DFT results

With PBEsol+D3(BJ), we obtain for K3NaIn4Te8 (space group P422) (remark: doubtful: it includes the strain energy of another functional's geometry) an excess enthalpy over a mechanical mixture of I4/mcm KInTe2 and I4/mcm NaInTe2 of 2.621 meV per atom.